Calculated properties

the step HCOOH* → HCOO* + H* on DMBD-precovered Ru(0001) (1.3 DMBD/nm²) (1.59 nm² cell, dmbd: 2,3-dimethylbutadiene) was studied in r²SCAN+rVV10//rev-vdW-DF2 (remark: not checked against measurements), where its reaction energy relative to isolated adsorbed species, without coadsorbate interactions equals -1.30 eV.
the reaction SiH3CH3* → SiH2CH3* + H* on Si-terminated NbSi2(10-12) precovered with 5.2 I per nm² (1.53 nm² cell) was studied in r²SCAN+rVV10//rev-vdW-DF2 (remark: the same calculation in rev-vdW-DF2 missed its lab check on clean surfaces' barriers; the layer rearranges into a higher form than its reference, and a lower one may exist; the surface itself rearranges), where its activation barrier for the back reaction starting from separately adsorbed products equals 0.57 eV.